gas-phase reaction SiMe2(OMe)2 + NH3 → SiMe(NH2)(OMe)2 + CH4 by transition-state theory on CCSD(T)//PBE0-D3(BJ) (remark: not checked against measurements; the barrier from the reactants' complex may be much higher) → log10 of the rate per molecule in s⁻¹ at a co-reactant partial pressure of 100 Pa and 200 °C -21.0, log10 of the rate per molecule in s⁻¹ at a co-reactant partial pressure of 100 Pa and 300 °C -16.9, log10 of the rate per molecule in s⁻¹ at a co-reactant partial pressure of 100 Pa and 400 °C -14.0
aluminum arsenide (AlAs), interstitial O atom, charge state q = 0 by DFT-PBEsol (remark: from a small supercell, whose images affect the defect strongly; rough, as an atom is too loosely held to be harmonic) → smallest eigenvalue of the on-site force-constant matrix of O 0.3 eV/Å², on-site force constant of O along the intermediate principal axis 3.6 eV/Å², on-site spring constant k_max of oxygen in the direction of greatest stiffness 43.0 eV/Å²
an isolated pair of neutral Ru and I atoms, lowest electronic state found, spin-unrestricted by scalar-relativistic r2SCAN → ⟨S**2⟩ at r = 2.4 Å 3.77
GaN (P63mc), wurtzite structure, in uniaxial strain normal to (0001), lateral lattice held by DFT-r2SCAN (remark: not checked against measurements) → theoretical strength σth without Poisson contraction (uniaxial strain, first Cauchy stress peak) 33.4 GPa, engineering strain corresponding to the ideal tensile strength 13 %, ideal-strength-to-longitudinal-modulus ratio (σ_ideal/M) 0.084
gas-phase dissociative ionization e⁻ + MgEt(OH) → Mg(OH) + C2H5⁺ + 2 e⁻ by CCSD(T)//ωB97X-D3(BJ) (remark: not checked against measurements) → thermodynamic threshold (T = 0 K) 10.54 eV
clean Mo(110), reaction MoCl3* → MoCl2* + Cl* (further dissociation; following MoCl5 → MoCl4* + Cl* and then MoCl4* → MoCl3* + Cl*; the grafted Mo is bonded to three Mo of the surface), surface cell area 1.12 nm² by r2SCAN+rVV10 (remark: not checked against measurements) → reaction energy (negative = exothermic) -0.56 eV, reaction energy to the product, at the best site found -0.89 eV
gas-phase reaction NbF5 + H2O → NbF4(OH) + HF by ωB97M(2)//PBE0-D3(BJ) (remark: not checked against measurements) → ΔH_298K for the reaction 25.6 kJ/mol
alpha-silicon nitride, Ti-on-Si substitution, Wyckoff position 6c, coordinated by 4 N at an average distance of 1.74 Å by DD-RSH-CAM (remark: this charge state isn't settled) → nearest-neighbour Ti–N distance, charge state +1 1.86 Å, Ti off-site displacement, q = +1 0.12 Å, nearest-neighbour Ti–N distance, charge state 0 1.87 Å, Ti off-site displacement, q = 0 0.09 Å, nearest-neighbour Ti–N distance, charge state -1 1.91 Å, Ti off-site displacement, q = -1 0.16 Å
silanol-terminated SiO2(101) in the α-cristobalite structure, αOH = 4.9 OH/nm² (single silanols only), reaction O-SiMe3* + MoO2Cl2 → O-MoO2Cl* + SiMe3Cl (inhibitor's displacement; following O-H* + SiMe3(NMe2) → O-SiMe3* + HNMe2; the grafted Si is bonded to one O of the surface), surface cell area 1.63 nm² by r2SCAN+rVV10 → ZPE contribution to the surface reaction barrier Ea, referenced to the adsorbed reactant 0.02 eV, zero-point energy correction to the transition-state energy relative to the separated reactants 0.04 eV, ZPE(adsorbed state before reaction) − ZPE(separated reactants) 0.02 eV, change in the reaction energy on including ZPE, for separated reactants going to separated products -0.01 eV
Si-H cleavage by H2O(l) in Si(SiH3)2(OH)-H (cluster model for Si), neat H₂O, associative path, 3 added explicit H₂O by ωB97M-V/SMD//B3LYP-D4 (remark: this method missed its lab check) → electronic energy change on forming the reactant complex from the isolated reactants -33.3 kJ/mol, electronic energy of TS1 (Si–O bond formation and 2 H transfers) relative to the separated reactants 45.6 kJ/mol, adduct-intermediate electronic energy measured from the reactants at infinite separation 37.8 kJ/mol, electronic energy of the second transition state (Si–H bond breaking with hydrogen transfer) with respect to the isolated reactants 61.2 kJ/mol, ΔEel(separated reactants → product complex) -80.2 kJ/mol
a-HfO2 with an OH site density of 6.7 sites/nm², reaction Hf(NEtMe)4 → HfC12H32N4(H)* (in which the surface's O-H bond parts, with what it took from the surface in brackets; Hf(NEtMe)4 = tetrakis(ethylmethylamido)hafnium) at a full inhibitor layer of trimethoxy(propyl)silane (bound by Si(nPr)(OMe)3 + H* → SiC5H13O2* + CH4O; 2.5 per nm²), less one molecule per cell,, 1.19 nm² surface unit cell by rev-vdW-DF2//r2SCAN+rVV10 (remark: not checked against measurements; crowded by its periodic images; one patch of a glass that a learned potential made) → activation barrier from the adsorbed state 0.58 eV
F atom at the [1-210]-axis symmetric tilt grain boundary on the (10-11) plane of hcp Ru, solute on the most highly compressed Ru site, 0.66 nm² of boundary per solute atom by DFT-r2SCAN (remark: this method missed its lab check) → solute segregation energy, referenced to a substitutional site in bulk Ru (negative values favour segregation) -0.66 eV
OH loss from the weakly bound gas-phase complex SiCl(OH)3⁻ to give SiCl(OH)2⁻ by ωB97M-V//ωB97X-D3(BJ) (remark: not checked against measurements; the ion is at best metastable) → dissociation energy D_0 3.31 eV
silicon carbide (SiC) (P63mc, No. 186), primary C recoil, 4H, [0.59 -1 0.41 -0.04] PKA from one of the symmetry-inequivalent sites, CN = 4 (Si), 192-atom box, 0 K, E_PKA = 29.7 eV, 34° off a NN direction, impact parameter b = 0.4 Å for C at 3.0 Å downrange, single run by DFT-r2SCAN (remark: not checked against measurements) → trajectory's peak potential energy above that of the defect-free crystal 25.54 eV
amorphous indium gallium oxide with an atomic In:Ga ratio of 2:1, O atom (bonded to 4 In; 2.87 Å from the defect) at an O vacancy (charge +2; the missing O was bonded to 2 In and 1 Ga; nearest metals Ga at 1.8 Å, In at 2.5 Å, In at 2.6 Å, In at 2.9 Å and In at 3.4 Å) by DFT-r2SCAN (remark: not checked against measurements; a learned potential made the glass; includes a lasting rearrangement of the glass; without the cell's charged background, about 0.2 eV higher per unit of positive charge; with the core hole its sign may differ) → O 1s binding energy shift in the initial-state approximation, relative to the O mean in the pristine film -0.09 eV, initial-state O 1s core-level binding energy shift relative to the same atom in the defect-free structure 0.19 eV
near-interface O vacancy in Al2O3/4H-SiC(0001), 5.4 Å into the amorphous Al2O3 from interface 1, the Si face, (0001), of 4H-SiC against Al2O3, at a site bonded to 3 Al, Fermi level at the VBM of 4H-SiC, against O2 molecules by DFT-HSE06 (remark: one site in one model; includes a wider rearrangement of the stack; a lower structure may be missing; not checked against measurements) → ΔHf (q = +2) 5.81 eV
ZnInGaO4 (R3m), Hf on Zn's site, ordered model, charge +2, no free-carrier scattering, averaged over directions by PBEsol (partly with r2SCAN force constants) + T-matrix and Boltzmann transport (remark: the same calculation in r2SCAN missed its lab check on dopants that give free carriers; the defect's scattering is probably a little low; the real, disordered material conducts heat much less well) → defect concentration nd that lowers κL by 10% at 300 K 3.4e+19 cm^-3, defect concentration nd that lowers κL by 50% at 300 K 6.8e+20 cm^-3
TaN (P-6m2), WC-type structure, in compression along [0001], other stresses relaxed by DFT-r2SCAN (remark: past the first instability in r2SCAN) → compressive true stress σ_true at 22% compressive strain 310.5 GPa, compressive true stress σ_true at 24% compressive strain 350.1 GPa, compressive true stress σ_true at 25% compressive strain 356.1 GPa, compressive true stress σ_true at 25.5% compressive strain 352.2 GPa, compressive true stress σ_true at 26% compressive strain 327.1 GPa
fluorinated β-Ga2O3(010) with 11.6×10¹⁴ F/cm², reaction Ga* + 3 F* + 3 HBr(g) → Ga vacancy + GaBr3(g) + 3 HF(g) at a top Ga atom (originally bonded to 3 F and 2 O), surface unit cell of 1.37 nm² by r2SCAN+rVV10 (remark: this method missed its lab check on which materials etch; the surface is metastable, as it has a lower form) → total reaction energy per atom removed 3.41 eV
high-angle Σ5 (210)[001] symmetric tilt GB of fcc Rh by DFT-r2SCAN (remark: not checked against measurements) → W_sep 4.15 J/m^2
an O vacancy near the interface of amorphous Al2O3 on amorphous InGa3Zn2O8, 3.9 Å into the amorphous InGa3Zn2O8 from interface 2, at a site bonded to 2 Ga + 1 Zn by DFT-r2SCAN (remark: one site in one model; shallow levels aren't counted; a lower structure may be missing) → stable charge state at the VBM of amorphous InGa3Zn2O8 2 e, stable charge state at the CBM of amorphous InGa3Zn2O8 0.00 e
CHCHCCHC adsorbed on the Ni(111) surface by RPBE//rev-vdW-DF2 (remark: the same calculation in rev-vdW-DF2 missed its lab check) → formation energy (reference species: CH4(g), H2(g)) 7.59 eV
BaGa2H2 (P-3m1, No. 164), structure optimized with r2SCAN by LAK (remark: its Fermi surface is small, so slight doping could change this greatly) → ballistic conductance per unit area across the (0001) plane 0.0289 ×10¹⁵ S/m², ballistic conductance per unit area across the (10-10) plane 0.0367 ×10¹⁵ S/m², ballistic conductance per unit area across the (11-20) plane 0.0364 ×10¹⁵ S/m², ballistic conductance per unit area across the (10-11) plane 0.0337 ×10¹⁵ S/m²
aqueous [MnF5]²⁻, square pyramidal, quintet by ωB97M-V/SMD//B3LYP-D4 with no outer waters → smallest Mn–F Wiberg bond index (WBI) 0.28, max. WBI(Mn–F) 0.43
Al2NiSc (Cmcm), r2SCAN structure, axes a < c < b by HSE06 + Boltzmann transport with a constant mean free path (remark: not checked against measurements) → transverse orbital magnetoresistance Δρ/ρ at Bλ = 100 T nm (averaged over three axes) 0.78 %, transverse orbital magnetoresistance Δρ/ρ at Bλ = 1000 T nm (averaged over three axes) 21 %, orbital Δρ∥/ρ0 averaged over three axes at Bℓ = 100 T·nm 0.39 %, orbital Δρ∥/ρ0 averaged over three axes at Bℓ = 1000 T·nm 10 %
deprotonation of aqueous [CeCl(H2O)7]³⁺ to give [CeCl(OH)(H2O)6]²⁺ and H⁺ by PBE0-D3(BJ)/SMD//B3LYP-D4 with no outer waters and a literature proton hydration energy (remark: the same calculation in ωB97M-V/SMD missed its lab check; the method's mean absolute error on like measurements is 4.1 log units) → pKa value at 25 °C -6.6
gas-phase dissociative ionization e⁻ + SiMe3(OEt) → SiMe3 + OEt⁺ (rearranged) + 2 e⁻ by ωB97M-V//ωB97X-D3(BJ) (remark: not checked against measurements) → thermodynamic threshold (T = 0 K) 11.34 eV
reaction RuO2F(g) → RuOF(g) + O(g) by r2SCAN-D4//ωB97X-D3(BJ) (remark: not checked against measurements; a ground state's spin is unsure) → bond dissociation energy at 0 K 5.36 eV
zinc-blende SiGe (F-43m), B on Si's site next to a vacancy of Si, an ordered alloy, charge -1, spin 1, about Cs symmetry, nucleus: Si with 4 Ge at 2.40 to 2.42 Å, 2.42 Å from the atom with the most spin, mean of 2 alike by DFT-HSE06 (remark: the isotropic part lacks core polarization) → ²⁹Si HFC Axx (principal value of smallest magnitude) -10.2 MHz, intermediate-magnitude principal value of the ²⁹Si hyperfine tensor -11.2 MHz, largest-magnitude principal value of the ²⁹Si hyperfine tensor -19.7 MHz
gas-phase dissociative electron attachment e⁻ + Mo(NtBu)2(NH2) → Mo(NtBu)(NH2)⁻ + NtBu by r2SCAN-D4//ωB97X-D3(BJ) (remark: not checked against measurements) → thermodynamic threshold (T = 0 K) 4.18 eV
isolated system of one neutral helium atom and one neutral strontium atom, lowest-energy state found, with respect to the isolated atoms by scalar-relativistic r2SCAN (remark: not checked against measurements) → pair interaction energy at an interatomic distance of 3.5 Å 0.094 eV, pair interaction energy at an interatomic distance of 3.75 Å 0.063 eV
Ta* on Si-terminated TaSi2(10-12) (* = surface-bound atom) by rev-vdW-DF2 (remark: this method missed its lab check) → E_f vs. bulk Ta 0.92 eV